Computed values

We ran r2SCAN on NiTi2 (Fd-3m, cubic) (remark: the magnetic order is undecided) and found that its net moment is 0.09 μB/atom.
We ran r²SCAN+rVV10 on the (111) facet of ZnCsI3 (Cmc21, orthorhombic) and found that its surface energy is 0.22 J/m2.
When CsMgP (P4/nmm) is calculated with r²SCAN+rVV10, the net moment is 0.00 μB/atom.
We ran HSE06 on SiAsN3 (P21, monoclinic) and found that its calculated least direct gap is 4.95 eV.